formula  symmetry  method  remark  net moment [μB per atom]
NiHf3S6  C2/m  DFT-r2SCAN  -  0.00
monoclinic Sn2Be2AsP3  No. 5  DFT-r2SCAN  -  0.00
cubic HfPbBa2O6  No. 225  DFT-r2SCAN  -  0.00
orthorhombic Li2SiO3  No. 36  DFT-HSE06  -  0.00
triclinic In6As2Se5S  No. 1  r²SCAN+rVV10  -  0.00
Na11Zr24N36  Cm  DFT-r2SCAN  -  0.00
tetragonal TaZrSi  No. 139  DFT-r2SCAN  -  0.00
orthorhombic BeSr2Sb2  No. 62  r²SCAN+rVV10  -  0.00
tetragonal Nb4Si3P5  No. 111  DFT-r2SCAN  -  0.00
Li2MoTe2  R-3c  r²SCAN+rVV10  -  0.00
monoclinic V4TiMg15O20  No. 11  r²SCAN+U  the magnetic order is undecided  0.05
chalcopyrite SnZnP2  No. 122  r²SCAN+rVV10  -  0.00